DFT results

(01-12) InF3 surface, top In atom (originally bonded to 6 F) carrying 2 NMe3, surface unit cell of 1.17 nm² / r2SCAN+rVV10 (remark: a state may be metastable) / Bader charge of the In atom: 2.06 e / total Bader charge of the ligands: 0.36 e / outward displacement of the In atom: 2.67 Å / length of the In atom's shortest bond to the surface: 2.12 Å / number of the In atom's remaining bonds to the surface: 3